Calculations on the reaction Ir(MeCp)* + O* → Ir* + cyclo[C(CH3)(O)CHCHCHCH]* on Ir(111) with rev-vdW-DF2 (remark: the saddle is only one stage's, and another may be higher; a much lower path may exist; DFT didn't follow the whole path) yield an iridium-carbon distance in the activated complex (bond being broken) of 2.12 Å, a r(C···O) of the newly forming bond in the transition structure of 2.12 Å, a magnitude of the imaginary vibrational wavenumber at the saddle point, slab kept rigid of 270 cm-1, a net Bader charge of the adsorbate at the transition state of -0.29 e and a ZPE difference between transition state and initial state of -0.08 eV. Calculations on the Ir(CH2CHCH2)(CO)* → Ir(CH2CHCH2)* + CO* reaction on silicon-terminated IrSi(011) (axes b < a < c) with rev-vdW-DF2 (remark: the barrier may be too low, as DFT didn't follow the whole path) yield an iridium-carbon distance in the activated complex (bond being broken) of 2.78 Å, a magnitude of the imaginary vibrational wavenumber at the saddle point, slab kept rigid of 49 cm-1, a net Bader charge of the adsorbate at the transition state of -0.60 e and a ZPE difference between transition state and initial state of -0.02 eV.